First-principles data

Crystal & Theory & Remark & Valence offset (film less substrate) [eV] & Conduction offset (film less substrate) [eV] \\
\hline
R-3m RbNdS2(0001) on P-3m1 HfS2(0001) & r²SCAN+rVV10 with HSE06 band edges & 4f levels left out & 1.33 & 2.55 \\
cubic indium phosphide (100)/hexagonal YCuO2(11-20) stack & r²SCAN+rVV10 with HSE06 band edges & - & 1.20 & -1.35 \\